First-principles data

La2PI2 in P-3m1, sheet, 2 layers
functional: PBE+D3(BJ)
density of electronic states g(E) within roughly 0.2 eV on either side of the Fermi level: 0.366 states/eV per atom

(110) LiBeIrCu surface in F-43m, cubic, 9.8 Å thick film
functional: r2SCAN
density of electronic states g(E) within roughly 0.2 eV on either side of the Fermi level: 0.306 states/eV per atom

(0001) rhombohedral elemental bismuth surface in R-3m, rhombohedral, 11.6 Å thick film
functional: WC
remark: doubtful
density of electronic states g(E) within roughly 0.2 eV on either side of the Fermi level: 0.092 states/eV per atom

1T-niobium(IV) selenide in P-3m1, trigonal, nanosheet, 1 ML
functional: LDA
density of electronic states g(E) within roughly 0.2 eV on either side of the Fermi level: 0.695 states/eV per atom